Simulation summary

Formula  Symmetry  System  Theory  Remark  Change in net magnetic moment per vacancy [μB]
Ni₉Al₆Si₁₀  R-3m  neutral vacancy on the Ni sublattice  r2SCAN  -  0.00
Lu3AlO6  R-3  neutral Al vacancy  r2SCAN  -  3
Mo₃₆N₁₉  C2/m  neutral vacancy on the N sublattice  r2SCAN  -  0.00
Cs₂Zn₃Se₄  Ibam  neutral vacancy on the Zn sublattice  r2SCAN+rVV10  -  0.00
ordered CuW₀.₅Mo₀.₅O₄  P1  neutral vacancy on the O sublattice  r2SCAN  -  0.94
AlTi3N4  Pm-3m  neutral N vacancy  r2SCAN  -  0.00
Ca₂Au₉Zn₂Sn  C222  neutral vacancy on the Ca sublattice  r2SCAN  -  0.00
Sr₂BiI  R-3m  neutral vacancy on the I sublattice  r2SCAN+rVV10  -  1
Ca₂WTeO₈  Pnc2  neutral vacancy on the O sublattice  r2SCAN  -  0.00
HfAl₄C₄  P6₃mc  neutral vacancy on the Al sublattice  r2SCAN  -  0.00
CaSn₂Te₃  Immm  neutral vacancy on the Ca sublattice  r2SCAN  -  0.00
RbAlTi₃O₈  Cm  neutral vacancy on the O sublattice  r2SCAN  -  2
NiPdSi₂  P2₁/m  neutral vacancy on the Ni sublattice  r2SCAN  -  0.00
Rb₂CoTe₃O₁₂  C2/m  neutral vacancy on the O sublattice  r2SCAN+U  -  2
B2 ScAl  Pm-3m  neutral vacancy on the Sc sublattice  r2SCAN  -  0.00
NiHf3S6  Pnma  neutral S vacancy  r2SCAN  -  0.00
MgBeGeO₄  Pnma  neutral vacancy on the O sublattice  r2SCANh  -  0.00
LiAlSn₂(BO₃)₄  R-3  neutral vacancy on the O sublattice  r2SCAN  -  0.00
Tm₁₅Co₁₆Ni₁₇  F-43m  neutral vacancy on the Ni sublattice  r2SCAN  4f moments left out  -0.40
Li₂Mo₃S₄  P-1  neutral vacancy on the S sublattice  r2SCAN  -  0.00
Y₄HfNb₂O₁₂  C2/m  neutral vacancy on the Nb sublattice  r2SCAN  -  1
Ni₁₄Cu₁₀Ag₃  P-3m1  neutral vacancy on the Cu sublattice  r2SCAN  -  0.62
CsAsO3  P21/c  neutral O vacancy  r2SCAN+rVV10  -  0.00
Li₁₁Mg₂Ga₅Al₆O₂₄  C2/m  neutral vacancy on the Ga sublattice  r2SCAN  -  3